Computed values

MgMoO4 in I41/a by HSE06 hybrid DFT → net magnetization 0.0 μB/atom